AgAuK2O4 (space group Pm), mercury-for-silver substitution, 1 in 4 / DFT (PBEsol) (remark: doubtful: two programs disagree under PBEsol) / substitution energy 0.23 eV
Ru2YGe2 (space group I4/mmm), silicon-for-germanium substitution, 1 in 10 / DFT (r2SCAN) / substitution energy -0.69 eV
ZnCdSi2As4 (space group I-4), silver-for-cadmium substitution, 1 in 5 / DFT (r2SCAN) / substitution energy 1.27 eV
Ga2SnO4 (space group Ama2), nitrogen-for-oxygen substitution (site 1 of 3), 1 in 24 / WC (remark: doubtful: it includes the strain energy of another functional's geometry) / substitution energy 3.80 eV